CaPtInGa in Cmc21 / r2SCAN / mean Ca Bader volume: 13.8 Å³ / mean Pt Bader volume: 27.0 Å³ / mean In Bader volume: 23.4 Å³ / mean Ga Bader volume: 19.1 Å³
CuCmS2 in P2_1/c, monoclinic / r2SCAN / total magnetic moment: 0.00 μB per formula unit
La2ScIn in I4/mmm, tetragonal / r2SCAN / plasma frequency: 3.28 eV / RMS Fermi velocity: 3.57 ×10⁵ m/s / figure of merit ρ0λ: 17.4 ×10⁻¹⁶ Ω m² / plasma frequency along the direction where it is lowest: 3.20 eV / plasma frequency along the direction where it is highest: 3.32 eV / product of resistivity and electron mean free path along the most favourable axis: 16.7 ×10⁻¹⁶ Ω m²
Ti6AsN4 in Cmcm, orthorhombic / HSE06 / calculated band-gap energy: 0.00 eV
Ba7Al4Bi9 in Pmmn, orthorhombic / r²SCAN+rVV10 / density of states at the Fermi energy: 0.029 per eV per atom
Sr2MgTaO6 in Fm-3m / HSE06 / calculated band-gap energy: 0.00 eV
CaIn2 in P6_3/mmc, hexagonal / r2SCAN / density of states at the Fermi energy: 0.12 per eV per atom
Cu2Fe3P6TeO24 in P1, triclinic / r²SCAN+U / dNN(P–O): 1.48 Å / dNN(Fe–O): 1.90 Å / dNN(Te–O): 1.90 Å / dNN(Cu–O): 1.91 Å